Computed values

| compound | symmetry | system | functional | remark | surface energy [J/m2] | lab value |
|---|---|---|---|---|---|---|
| (111) β-Co surface | - | slab thickness = 4.0 Å | MEAM (force field) | - | 2.06 | Co (Fm-3m): mean surface energy 2.282 J/m² (high temperature, near melting point) |
| rock-salt InN | Fm-3m | (001) surface, 11.6 Å film | LDA | doubtful: it includes the strain energy of another functional's geometry | 1.09 | - |
| (010) orthorhombic Pd2GeSi surface | #26 | slab thickness = 12.3 Å | PBEsol | - | 1.78 | - |
| (100) tetragonal AgO4I surface | #121 | slab thickness = 7.8 Å | r2SCAN | doubtful: it includes the strain energy of another functional's geometry | 0.21 | - |
| (110) tetragonal Na4H3F surface | #123 | slab thickness = 7.2 Å | LDA | doubtful: it includes the strain energy of another functional's geometry | 0.43 | - |
| (11-20) rhombohedral Sn2CGe surface | #160 | slab thickness = 5.8 Å | PET-MAD-S 1.6 (machine-learned potential) | - | 0.56 | - |
| (001) orthorhombic W2MoSi6 surface | #21 | slab thickness = 6.6 Å | vdW-DF-C09 | doubtful: it includes the strain energy of another functional's geometry | 2.59 | - |
| (11-20) WC-type NbN surface | - | slab thickness = 8.9 Å | PBEsol | doubtful: it includes the strain energy of another functional's geometry | 3.20 | - |
| (11-20) trigonal Ag2F surface | #164 | slab thickness = 4.3 Å | r2SCAN | doubtful: it includes the strain energy of another functional's geometry | 0.81 | - |
| (0001) 4H-Ag surface | #194 | slab thickness = 16.4 Å | PBEsol | - | 1.02 | Ag (Fm-3m): mean surface energy 1.14 J/m² (crystal-vapor) |
| chalcopyrite ZnSnP2 | I-42d | (110) surface, 6.0 Å film | PBEsol+D3 | doubtful: it includes the strain energy of another functional's geometry | 1.05 | - |
| CuInSSe | P3m1 | (11-20) surface, 8.0 Å film | PBE | - | 0.23 | - |
| (110) tetragonal GaSnTe2 surface | #123 | slab thickness = 9.1 Å | rev-vdW-DF2 | doubtful: it includes the strain energy of another functional's geometry | 0.31 | - |
| Sc3Al2N5 | I4/mmm | (110) surface, 4.3 Å film | PBEsol | - | 1.22 | - |
| (11-20) hexagonal LiCdSn surface | #194 | slab thickness = 4.8 Å | PET-MAD-S 1.6 (machine-learned potential) | - | 0.53 | - |
| (001) tetragonal Na2CdSnS4 surface | #121 | slab thickness = 13.1 Å | PBE+D3(BJ) | doubtful: it includes the strain energy of another functional's geometry | 0.89 | - |
| (11-20) rhombohedral Zn5S3Se2 surface | #160 | slab thickness = 3.9 Å | PBE+D3 | doubtful: it includes the strain energy of another functional's geometry | 0.58 | - |
| Co2NiSi6 | P-3m1 | (11-20) surface, 5.7 Å film | PBE | doubtful: it includes the strain energy of another functional's geometry | 1.68 | - |
| NaCuO2 | C2/m | (100) surface, 11.5 Å film | PBE | - | 0.23 | - |
| (11-20) rhombohedral AuAg surface | #166 | slab thickness = 8.6 Å | PET-MAD-S 1.6 (machine-learned potential) | - | 1.10 | - |
| (111) cubic LaB6 surface | #221 | slab thickness = 7.2 Å | PBEsol | - | 1.83 | - |
| (010) orthorhombic YNbO4 surface | #44 | slab thickness = 9.9 Å | r2SCAN | - | 0.81 | - |
| (11-20) CuPt-ordered In2AsSb surface | - | slab thickness = 6.7 Å | r2SCAN | - | 0.50 | - |
| (110) orthorhombic PtNiZn2 surface | #47 | slab thickness = 10.7 Å | revPBE | doubtful: it includes the strain energy of another functional's geometry | 1.08 | - |
| HfTiSi2 | Pmn21 | (100) surface, 3.7 Å film | PBEsol | - | 2.19 | - |
| (0001) alpha-quartz-type BeF2 surface | - | slab thickness = 8.7 Å | PBEsol | - | 0.88 | - |
| (010) monoclinic PtPdTe4 surface | #12 | slab thickness = 6.1 Å | LDA | doubtful: it includes the strain energy of another functional's geometry | 0.90 | - |
| NiCuAl2 | P4/mmm | (110) surface, 8.2 Å film | PBE | doubtful: it includes the strain energy of another functional's geometry | 1.24 | - |
| (110) tetragonal RuAl2 surface | #139 | slab thickness = 13.4 Å | rSCAN | doubtful: it includes the strain energy of another functional's geometry | 1.83 | - |
| AlTaO4 | C2/m | (100) surface, 11.6 Å film | PBE | doubtful: it includes the strain energy of another functional's geometry | 1.45 | - |
| Ga4P2AsSb | R3m | (11-20) surface, 6.1 Å film | PBE | - | 0.56 | - |
| (100) tetragonal Sc2Ni2Sn surface | #127 | slab thickness = 3.6 Å | PBE | - | 1.41 | - |